a-InGaZnO (In:Ga:Zn = 2:1:2), O atom (bonded to 2 In, 1 Ga and 1 Zn; 3.90 Å from the defect) at an O vacancy holding two H (charge +2; as one H on metal and a hydroxyl; the missing O was bonded to 2 In and 1 Zn; nearest metals In at 1.8 Å, Zn at 2.5 Å, Zn at 2.7 Å, In at 2.8 Å and Zn at 3.2 Å); LAK on r²SCAN geometries (remark: such values missed their lab check; a learned potential made the glass; the structure isn't a minimum in HSE06; includes a lasting rearrangement of the glass); quadrupole coupling C_Q of ¹⁷O -1.37 MHz
gas-phase ligand exchange between NbBr5 and SiH(CH3)3 to form NbHBr4 and SiBr(CH3)3; ωB97X-D3(BJ); Nb-H distance (new bond in the first product) 1.69 Å; Nb-H Mayer bond order (new bond in the first product) 0.94; Hirshfeld charge on the Nb in the first product 0.59 e; Si-Br distance (new bond in the second product) 2.24 Å; Si-Br Mayer bond order (new bond in the second product) 1.06; Hirshfeld charge on the Si in the second product 0.37 e
m-HfO2, Ti–H defect pair (Ti(Hf)–H(i)), net magnetization 0 μB (q = +1), 1 μB (q = 0), metastable geometry for q = +1; DD-r²SCAN (remark: such values missed their lab check); relaxation energy (charge +1, from the geometry of charge 0) 1.06 eV; Huang Rhys factor (charge +1, from the geometry of charge 0) 19; effective phonon energy (charge +1, along the +1/0 configuration coordinate) 48 meV; relaxation energy (charge 0, from the geometry of charge +1) 1.10 eV; Huang Rhys factor (charge 0, from the geometry of charge +1) 21; effective phonon energy (charge 0, along the +1/0 configuration coordinate) 46 meV
otherwise H-terminated diamond (111) surface, reaction H(g) + CH3* → CH4(g) (abstraction by a radical) at a surface C atom, neighbouring C site occupied by H, cell area 0.88 nm²; transition-state theory on r²SCAN+rVV10 (remark: this method missed its lab check on barriers); log10 of the rate of crossing the barrier in s⁻¹ (from the gas at 1 Torr, per free site, 700 °C) 0.4; log10 of the rate of crossing the barrier in s⁻¹ (from the gas at 1 Torr, per free site, 900 °C) 1.2; log10 of the rate of crossing the barrier in s⁻¹ (from the gas at 1 Torr, per free site, 1100 °C) 1.9
amorphous SiO2 surface with 4.1 OH groups per nm², band of the bend of OH bonded to Si (mixed with the motion of the slab's own bonds; Si-O stretch of OH bonded to Si; the 2nd highest in wavenumber of 3 such; one mode per cell) at the reacting site before the step O-H* + SiMe3(OEt) → O-SiMe2(OEt)* + CH4, 1.5 nm² per periodic cell; rev-vdW-DF2 (remark: not checked against measurements; one small patch, and a learned potential made the glass; less sure, as it couples to atoms that were held); infrared intensity (per cell, field normal to the surface) 62 km/mol
amorphous In-Ga-O with In:Ga = 3:1, O atom (bonded to 4 In; 3.90 Å from the defect) at an O vacancy (charge +2; the missing O was bonded to 4 In; nearest metals In at 2.5 Å, In at 2.6 Å, In at 2.7 Å, In at 2.8 Å and Ga at 2.9 Å); HSE06 on r²SCAN geometries (remark: such values missed their lab check; a learned potential made the glass); quadrupole coupling C_Q of ¹⁷O 2.96 MHz
β-phase Si3N4 (0001) surface with areal densities of 6.0 NH2/nm² and 6.0 NH/nm², band of the bend of NH bonded to two Si (the 2nd highest in wavenumber of 3 such; 2 modes per cell) at the reacting site after the step N-H* + Si(nPr)Cl3 → N-Si(nPr)Cl2* + HCl, 1.5 nm² per periodic cell; r²SCAN+rVV10 (remark: such values missed their lab check in r2SCAN+rVV10; the product may have lower forms); harmonic wavenumber (intensity-weighted mean) 1196 cm-1; harmonic wavenumber with D in place of H 1031 cm-1
Al/W co-doped orthorhombic Pbcn HfO2 with 12.5% Al and 6.25% W on the cation sites, cell and ions relaxed to zero stress, single Hf26Al4W2O64 SQS cell; r²SCAN+rVV10; mean Bader charge of Al 2.60 e; mean Bader charge of Hf 2.73 e; mean Bader charge of W 3.15 e; mean Bader charge of O -1.37 e
conversion of [Ca(H2O)9]²⁺ to dissolved [Ca(SO4)(H2O)7] in water with uptake of one SO4²⁻ and loss of 2 H2O, ligand, in any protonation state: sulfate; ωB97M-V/C-PCM//B3LYP-D4 with no outer waters (remark: the same calculation in ωB97M-V/SMD missed its lab check); log10 of the binding constant at 25 °C 13.2
gas-phase ion-pair formation e⁻ + triaz → (CH3)2CHNN⁻ (as loosely held pieces) + NiPr⁺ (rearranged) + e⁻, parent molecule: the neutral radical of the 1,3-diisopropyltriazenido ligand; CCSD(T)//ωB97X-D3(BJ) (remark: not checked against measurements); thermochemical threshold energy at 0 K 7.43 eV
pristine (110) facet of Ta, ordered monolayer of the phosphonic acid C7H9O3P (R-PO(OH)2 → RPO3H* + ½ H2, R = benzyl), 5.21 × 10¹⁴ molecules/cm², 2 per cell; optB88-vdW on rev-vdW-DF2 geometries (remark: this kind of calculation missed its lab check; such changes were mostly too negative; noisy by about 0.05 eV); change in work function on coating -2.52 eV
(2×1)-reconstructed Ge(100) carrying one I on every dimer atom, etch step (*Ge)2(*GeI)GeI + H(g) → Ge-H-Ge, with the radical bridging the two atoms whose bond has parted (H• breaking the Ge-Ge back bond), 1.28 nm² slab cell; r²SCAN+rVV10 (remark: a structure isn't fully relaxed; its electronic state is in doubt); zero-point correction to the reaction energy (from the separated reactants to the product) 0.15 eV